Task: estimate the PBEsol result for InScYN₃ (Imm2).
Answer: energy difference ΔE with respect to the C2/m arrangement having 57% dissimilar-atom pairs -0.623 meV/atom